DFT results

HSE06 hybrid DFT predicts that Sr2BrClI2 (Cm, monoclinic) (remark: doubtful: it includes the strain energy of another functional's geometry) has a formation energy referenced to the C2/m phases of SrBrI and SrClI of 9.087 meV atom⁻¹.